r²SCAN gives ScMg4 (I4/mmm) a Sc 3d partial density of states at the Fermi level per eV per Sc atom of 1.28. r²SCAN gives Sc₄VRu₅ (P4/mmm) an ε_2 at 3 eV excluding the intraband (Drude) term of 18 and an ε_2 at 5 eV excluding the intraband (Drude) term of 13.